formula & system & functional & remark & effective coordination of O atoms & mean bond distance of O to its bonded neighbours [Å] \\
\hline
polar orthorhombic (Pca21) ZrO2 with Y on 12.5% of the cation sites and W on 6.25% of the cation sites & fully relaxed Zr26Y4W2O64 supercell, one special quasi-random structure & r²SCAN+rVV10 & - & 3.2 & 2.128 \\
gadolinium- and cerium-doped Pca2_1 ZrO2 with the two dopants on 6.25% and 3.12% of the cation sites respectively and 1.56% of the O sites vacant for charge compensation & fully relaxed Zr29Gd2CeO63 supercell, one special quasi-random structure & r²SCAN+rVV10 & - & 3.4 & 2.153 \\
monoclinic HfO2, space group P21/c, with Gd on 6.25% and Ta on 6.25% of cation sites & fully relaxed Hf28Gd2Ta2O64 supercell, one special quasi-random structure & r²SCAN+rVV10 & - & 3.4 & 2.127 \\
gadolinium- and cerium-doped Pca2_1 HfO2 with the two dopants on 12.5% and 6.25% of the cation sites respectively and 3.12% of the O sites vacant for charge compensation & fully relaxed Hf26Gd4Ce2O62 supercell, one special quasi-random structure & r²SCAN+rVV10 & the polar phase is strongly distorted & 3.4 & 2.154 \\
tetragonal (P42/nmc) ZrO2 with Gd on 3.12% of the cation sites and Nb on 3.12% of the cation sites & stress-free, one quasi-random Zr30GdNbO64 cell & r²SCAN+rVV10 & - & 3.3 & 2.149 \\
Gd/Ta co-doped tetragonal ZrO2 (P42/nmc) with 3.12% Gd and 3.12% Ta on the cation sites & fully relaxed Zr30GdTaO64 supercell, one special quasi-random structure & r²SCAN+rVV10 & - & 3.3 & 2.151 \\
La/Nb co-doped tetragonal HfO2 (P42/nmc) with 6.25% La and 6.25% Nb on the cation sites & in-plane lattice fixed to the polar phase's (001) plane at -2% biaxial strain, most stable orientation of this phase, one Hf28La2Nb2O64 special quasirandom structure & r²SCAN+rVV10 & the tetragonal cell is distorted, and is tetragonal only on average & 3.1 & 2.113 \\
tetragonal P42/nmc Hf0.5Zr0.5O2 with Mg substituting 3.12% of the cation sites and charge-compensating vacancies on 1.56% of the O sites & in-plane lattice fixed to the polar phase's (111) plane at 0% biaxial strain, most stable orientation of this phase, one Zr16Hf15MgO63 special quasirandom structure & r²SCAN+rVV10 & - & 3.3 & 2.143 \\
La/Ta co-doped tetragonal ZrO2 (P42/nmc) with 6.25% La and 6.25% Ta on the cation sites & in-plane lattice fixed to the polar phase's (001) plane at -2% biaxial strain, most stable orientation of this phase, one Zr28La2Ta2O64 special quasirandom structure & r²SCAN+rVV10 & - & 3.2 & 2.143 \\
antipolar orthorhombic (Pbca) HfO2 with Y on 12.5% of the cation sites, Ge on 6.25% of the cation sites and compensating vacancies on 3.12% of the O sites & stress-free, one quasi-random Hf26Y4Ge2O62 cell & r²SCAN+rVV10 & - & 3.2 & 2.106 \\
tetragonal (P42/nmc) HfO2 with La on 3.12% of the cation sites and Ta on 3.12% of the cation sites & stress-free, one quasi-random Hf30LaTaO64 cell & r²SCAN+rVV10 & the tetragonal cell is distorted, and is tetragonal only on average & 3.3 & 2.133 \\
Ce-substituted Pca2₁ Hf0.5Zr0.5O2, 12.5% of cation sites & (111) film, 0% biaxial strain, one Hf14Zr14Ce4O64 SQS & r²SCAN+rVV10 & - & 3.4 & 2.154 \\
La-substituted Pbca Hf0.5Zr0.5O2 (antipolar orthorhombic), La/(all cations) = 12.5%, compensating O vacancy site fraction = 3.12% & fully relaxed Hf14Zr14La4O62 supercell, one special quasi-random structure & r²SCAN+rVV10 & - & 3.2 & 2.147 \\
antipolar orthorhombic HfO2 (space group Pbca) in which niobium substitutes for 6.25% of the cations and nitrogen for 3.12% of the anions & fully relaxed Hf30Nb2O62N2 supercell, one special quasi-random structure & r²SCAN+rVV10 & - & 3.5 & 2.131 \\
monoclinic (P21/c) HfO2 with Y on 3.12% of the cation sites, Sc on 3.12% of the cation sites and compensating vacancies on 1.56% of the O sites & stress-free, one quasi-random Hf30YScO63 cell & r²SCAN+rVV10 & - & 3.4 & 2.127 \\
Be-doped monoclinic Hf0.5Zr0.5O2 (P21/c) with Be on 9.38% of cation sites and charge-compensating vacancies on 4.69% of O sites & fully relaxed Zr15Hf14Be3O61 supercell, one special quasi-random structure & r²SCAN+rVV10 & - & 3.0 & 2.044 \\
Si-doped orthorhombic Pbcn Hf0.5Zr0.5O2 with 3.12% of cation sites doped & fully relaxed Zr16Hf15SiO64 supercell, one special quasi-random structure & r²SCAN+rVV10 & - & 2.8 & 2.072 \\
t-phase Hf0.5Zr0.5O2 (space group P42/nmc) with 6.25 cation% Ge & in-plane lattice fixed to the polar phase's (001) plane at +2% biaxial strain, most stable orientation of this phase, one Hf15Zr15Ge2O64 special quasirandom structure & r²SCAN+rVV10 & the tetragonal cell is distorted, and is tetragonal only on average & 3.0 & 2.096 \\
tetragonal (P42/nmc) Hf0.5Zr0.5O2 with Nb on 12.5% of the cation sites and compensating vacancies on 3.12% of the cation sites & stress-free, one quasi-random Zr14Hf13Nb4O64 cell & r²SCAN+rVV10 & the tetragonal cell is distorted, and is tetragonal only on average & 3.1 & 2.113 \\
P21/c Hf0.5Zr0.5O2 with 25% of the cations replaced by Ti & fully relaxed Hf12Zr12Ti8O64 supercell, one special quasi-random structure & r²SCAN+rVV10 & - & 3.3 & 2.093 \\
monoclinic (P21/c) Hf0.5Zr0.5O2 with Ca on 6.25% of the cation sites and compensating vacancies on 3.12% of the O sites & clamped to the polar phase's (111) plane at 0% biaxial strain, in its own lowest orientation, one quasi-random Hf15Zr15Ca2O62 cell & r²SCAN+rVV10 & the monoclinic phase is strongly distorted & 3.2 & 2.127 \\
Lu/Nb co-doped tetragonal HfO2 (P42/nmc) with 6.25% Lu and 6.25% Nb on the cation sites & fully relaxed Hf28Lu2Nb2O64 supercell, one special quasi-random structure & r²SCAN+rVV10 & - & 3.2 & 2.126 \\
monoclinic (P21/c) ZrO2 with Y on 6.25% of the cation sites and Ta on 6.25% of the cation sites & clamped to the polar phase's (001) plane at +2% biaxial strain, in its own lowest orientation, one quasi-random Zr28Y2Ta2O64 cell & r²SCAN+rVV10 & - & 3.4 & 2.139 \\
aluminum- and silicon-doped Pca2_1 ZrO2 with the two dopants on 6.25% and 3.12% of the cation sites respectively and 1.56% of the O sites vacant for charge compensation & fully relaxed Zr29Al2SiO63 supercell, one special quasi-random structure & r²SCAN+rVV10 & the polar phase is strongly distorted & 3.1 & 2.093 \\